When Ga diffusion in bulk fcc Cu is calculated with PBEsol (remark: the same calculation in r2SCAN missed its lab check), the relative energy of substitutional Ga, referenced to the most stable Ga state there is 0.00 eV and the relative energy of the substitutional Ga–vacancy pair on Cu sites, referenced to the most stable Ga state there is 1.13 eV.